Calculated properties

In2SnO5 (Cmcm, No. 63), hole self-trapping
functional: r²SCAN
polaron self-trapping energy: 0.49 eV
energy level above the valence band maximum: 1.58 eV
lattice distortion energy: 1.09 eV
hopping barrier: 0.20 eV

Sr2IrN2 (I4/mmm, No. 139), (101)-oriented surface, top layer Sr, then N
functional: r²SCAN
workfunction: 1.9 eV